SnSi2Ge3 [I-4m2], -1.5% biaxial strain in the (001) plane
functional: PET-OMat-S (machine-learned potential)
energy relative to the unstrained cell: 3.639 meV/atom
mean in-plane stress, positive in tension: -1.634 GPa

rhombohedral MoW3S8 [R3m, No. 160], -2.25% biaxial strain in the (0001) plane
functional: DFT-LDA
energy relative to the unstrained cell: 17.68 meV/atom
mean in-plane stress, positive in tension: -7.717 GPa

trigonal Sc3Ga2AlN6 [P3m1, No. 156], +3% biaxial strain in the (0001) plane
functional: DFT (PBE)
energy relative to the unstrained cell: 15.50 meV/atom
mean in-plane stress, positive in tension: 5.969 GPa

orthorhombic Mg3PAs [Cmme, No. 67], -3% biaxial strain in the (100) plane, other dimensions held
functional: PET-OMAD-S+D3(BJ) (machine-learned potential)
energy relative to the unstrained cell: 19.23 meV/atom
mean in-plane stress, positive in tension: -5.123 GPa

monoclinic Mg5Cd2O7 [C2/m, No. 12], -3% biaxial strain in the (001) plane
functional: DFT (PBEsol)
remark: doubtful
energy relative to the unstrained cell: 18.78 meV/atom

trigonal ScGe2SbTe5 [P3m1, No. 156], -1% biaxial strain in the (0001) plane
functional: rev-vdW-DF2
energy relative to the unstrained cell: 1.597 meV/atom
mean in-plane stress, positive in tension: -0.885 GPa

tetragonal KLaSn2O6 [P4/mmm, No. 123], +2% biaxial strain in the (001) plane
functional: r2SCAN meta-GGA
energy relative to the unstrained cell: 10.06 meV/atom
mean in-plane stress, positive in tension: 6.113 GPa

monoclinic FeNiSi2 [P21, No. 4], -4.5% biaxial strain in the (001) plane, other dimensions held
functional: MACE-MPA-0 (machine-learned potential)
energy relative to the unstrained cell: 94.10 meV/atom
mean in-plane stress, positive in tension: -36.61 GPa

Pb3ZrNb2O9 [P4mm], -0.8% uniaxial strain along [001]
functional: MACE-MPA-0 (machine-learned potential)
energy relative to the unstrained cell: 0.383 meV/atom
uniaxial stress, positive in tension: -1.100 GPa

rhombohedral ScInBi2O6 [R3, No. 146], +4.5% shear strain between [0001] and [11-20]
functional: DFT (PBE)
energy relative to the unstrained cell: 3.385 meV/atom
shear stress: 1.643 GPa

cubic MgYAuPb [F-43m, No. 216], +2% biaxial strain in the (001) plane, other dimensions held
functional: SevenNet-0 (machine-learned potential)
energy relative to the unstrained cell: 6.638 meV/atom
mean in-plane stress, positive in tension: 2.140 GPa

rhombohedral BiFeO3 [R3c, No. 161], +2% biaxial strain in the (10-10) plane, other dimensions held
functional: SevenNet-l3i5 (machine-learned potential)
energy relative to the unstrained cell: 6.374 meV/atom
mean in-plane stress, positive in tension: 3.775 GPa

monoclinic Ti2TaNbN4 [P2/m, No. 10], +3.6% shear strain between [001] and [010]
functional: PET-MAD-S 1.6 (machine-learned potential)
energy relative to the unstrained cell: 5.511 meV/atom
shear stress: 4.867 GPa

orthorhombic ZrO2 [Pbcn, No. 60], +4.5% shear strain between [100] and [001]
functional: rigid-ion Morse (force field)
energy relative to the unstrained cell: 12.16 meV/atom
shear stress: 6.779 GPa

InAs, -2% uniaxial strain along [001]
functional: PET-OMAD-S (machine-learned potential)
energy relative to the unstrained cell: 1.571 meV/atom
uniaxial stress, positive in tension: -0.858 GPa

In5GaTe2Se4, isolated sheet, +3% biaxial strain in its plane
functional: DFT (PBEsol)
energy relative to the unstrained cell: 11.26 meV/atom
mean in-plane stress, positive in tension: 1.776 N/m
hole mass (harmonic mean over directions): 2.665 m_e

rock-salt TiC [Fm-3m], +2% uniaxial strain along [001], other dimensions held
functional: GFN1-xTB (tight binding)
energy relative to the unstrained cell: 5.437 meV/atom
uniaxial stress, positive in tension: 8.302 GPa

FePTe3, isolated sheet, +4% uniaxial strain in its plane, at right angles to a shortest lattice vector, other dimensions held
functional: DFT (PBEsol)
energy relative to the unstrained cell: 13.12 meV/atom
uniaxial stress, positive in tension: 2.651 N/m

orthorhombic CdHgZnSe3 [Imm2, No. 44], -2.25% uniaxial strain along [100], other dimensions held
functional: DFT (PBEsol)
energy relative to the unstrained cell: 3.826 meV/atom
uniaxial stress, positive in tension: -1.969 GPa

cubic SnGe [F-43m, No. 216], +0.5% uniaxial strain along [111]
functional: CHGNet 0.3.0 (machine-learned potential)
energy relative to the unstrained cell: -0.010 meV/atom
uniaxial stress, positive in tension: -0.005 GPa

MoReS2Se2, isolated sheet, +1.6% biaxial strain in its plane
functional: PET-OMat-S (machine-learned potential)
energy relative to the unstrained cell: 4.893 meV/atom
mean in-plane stress, positive in tension: 1.554 N/m

GeScSbSe4 [I-4m2], +2.4% uniaxial strain along [001]
functional: RPBE
energy relative to the unstrained cell: 3.848 meV/atom
uniaxial stress, positive in tension: 1.885 GPa

orthorhombic CsInCl2 [Cmcm, No. 63], +4.5% shear strain between [100] and [001]
functional: PET-MAD-S 1.6 (machine-learned potential)
energy relative to the unstrained cell: 0.590 meV/atom
shear stress: 0.107 GPa

hexagonal YAgO2 [P63/mmc, No. 194], +3.6% biaxial strain in the (0001) plane
functional: DFT (PBE)
energy relative to the unstrained cell: 22.22 meV/atom
mean in-plane stress, positive in tension: 5.768 GPa

trigonal CdAl2HfO6 [P-3m1, No. 164], +3% biaxial strain in the (0001) plane
functional: DFT (PBEsol)
energy relative to the unstrained cell: 13.23 meV/atom
mean in-plane stress, positive in tension: 6.122 GPa

orthorhombic NbWMoSi6 [Fmm2, No. 42], +0.8% biaxial strain in the (001) plane
functional: PET-MAD-S 1.6 (machine-learned potential)
energy relative to the unstrained cell: 2.609 meV/atom
mean in-plane stress, positive in tension: 3.714 GPa

tetragonal Pb2ZrTiO6 [P4mm, No. 99], -3% uniaxial strain along [110], other dimensions held
functional: PET-OMAD-S+D3(BJ) (machine-learned potential)
energy relative to the unstrained cell: 9.482 meV/atom
uniaxial stress, positive in tension: -7.978 GPa

orthorhombic Ti4CN3 [Cmmm, No. 65], +3.6% uniaxial strain along [001]
functional: MACE-MPA-0 (machine-learned potential)
energy relative to the unstrained cell: 16.88 meV/atom
uniaxial stress, positive in tension: 15.26 GPa

orthorhombic WMoO6 [Cmcm, No. 63], -4.5% biaxial strain in the (001) plane
functional: DFT (PBE)
energy relative to the unstrained cell: 69.18 meV/atom
mean in-plane stress, positive in tension: -18.59 GPa

orthorhombic Cu3Se2 [Cmm2, No. 35], -2.4% biaxial strain in the (001) plane
functional: PET-MAD-S 1.6 (machine-learned potential)
energy relative to the unstrained cell: 5.077 meV/atom
mean in-plane stress, positive in tension: -1.914 GPa

γ-MoC [P-6m2], +1% uniaxial strain along [0001], other dimensions held
functional: MACE-MPA-0 (machine-learned potential)
energy relative to the unstrained cell: 2.400 meV/atom
uniaxial stress, positive in tension: 7.434 GPa

zincblende SiGe [F-43m, No. 216], -0.8% biaxial strain in the (001) plane
functional: GFN1-xTB (tight binding)
energy relative to the unstrained cell: 1.084 meV/atom
mean in-plane stress, positive in tension: -0.948 GPa